First-principles data

PBEsol gives Pb₄SnSe₅ in I4/mmm (+0.75% shear strain between [100] and [001]) a theoretical band gap of 0.00 eV.
r2SCAN gives SiGe in P63/mmc a density of states within about 0.2 eV of the Fermi level of 0.322 states/eV per atom, a mean Fermi velocity of 12.19 10⁵ m/s and an energy relative to the wurtzite structure of 436.4 meV/atom.
r²SCAN+rVV10 predicts that 3R graphite (carbon) (+1.5% biaxial strain in the (0001) plane) has an energy relative to the unstrained cell of 14.85 meV/atom and a mean in-plane stress, positive in tension of 17.88 GPa.
PET-OMat-S (machine-learned potential) gives InBSb₂ in R3m an elastic constant C44 of 18.69 GPa, a Poisson's ratio (Hill average) of 0.346, a Vickers hardness (empirical estimate) of 2.366 GPa, a longitudinal speed of sound in a polycrystal of 3.358 km/s, a transverse speed of sound in a polycrystal of 1.629 km/s and an elastic Debye temperature of 184.1 K.
PBE gives Y2GeSiO7 in Cm (+3% uniaxial strain along [001]) a volume of 14.1 Å³/atom.
PBE predicts that NbAlC2 in P4/mmm (on the lattice of HfAlC2) has a density of states within about 0.2 eV of the Fermi level of 0.290 states/eV per atom and a mean Fermi velocity of 4.443 10⁵ m/s.
PBEsol predicts that Zn₂SnO₄ (zinc orthostannate) in Pbam (remark: doubtful) has a hole mass (harmonic mean over directions) of 2.465 m_e.
PBEsol predicts that Mg₃GaN in Pm-3m has a formation energy of -0.41 eV/atom.